Computed values

## bare RuAl(110), ordered monolayer of the carboxylic acid C13H26O2 (R-COOH → RCOO* + ½ H2, R = dodecyl)
rev-vdW-DF2 results
remark: this kind of calculation missed its lab check; r2SCAN+rVV10's magnetism here may be an artefact
surface coverage that minimizes the energy per molecule (out of 3.19, 3.99 and 5.32): 5.32 molecules/nm²

## bare Pd(111), ordered monolayer of the thiol C8H18S (R-SH → RS* + ½ H2, R = octyl)
r²SCAN+rVV10 on rev-vdW-DF2 geometries results
remark: this kind of calculation missed its lab check; r2SCAN+rVV10's magnetism here may be an artefact
surface coverage that minimizes the energy per molecule (out of 3.81, 4.36 and 5.09): 3.81 molecules/nm²